DFT results

With HSE06, we obtain for CdCl5MnTl (C2/c) a calculated smallest valence-to-conduction band separation at the same k-point of 4.68 eV and a calculated energy gap including spin-orbit interaction of 4.59 eV. With HSE06, we obtain for K2Na2Nb2Nd4O13 (C2/c) (remark: 4f levels left out) a calculated smallest valence-to-conduction band separation at the same k-point of 5.49 eV. Calculations on AcSb (Fm-3m) with HSE06 yield a calculated smallest valence-to-conduction band separation at the same k-point of 0.63 eV and a calculated energy gap including spin-orbit interaction of 0.00 eV. Calculations on Ba5Co5O13Cl (C2/m) with HSE06 yield a calculated smallest valence-to-conduction band separation at the same k-point of 1.68 eV. Calculations on Ba3Ga2N4 (C2/c) with HSE06 yield a calculated smallest valence-to-conduction band separation at the same k-point of 2.46 eV and a calculated energy gap including spin-orbit interaction of 2.46 eV. Calculations on AtEuF5Pb2 (P4/nmm) with HSE06 yield a calculated smallest valence-to-conduction band separation at the same k-point of 1.51 eV. With HSE06, we obtain for Cd2Cl8NaSc (P2/m) a calculated smallest valence-to-conduction band separation at the same k-point of 4.84 eV and a calculated energy gap including spin-orbit interaction of 4.76 eV. With HSE06, we obtain for AlAsMgO5 (C2/c) a calculated smallest valence-to-conduction band separation at the same k-point of 4.70 eV and a calculated energy gap including spin-orbit interaction of 4.51 eV.